Computed values

crystal & symmetry & case & method & remark & specific surface energy [J/m²] \\
\hline
Pd1 Pt1 Sn8 & No. 21 & (100) facet, 6.4 Å film & r2SCAN & doubtful: it includes the strain energy of another functional's geometry & 0.50 \\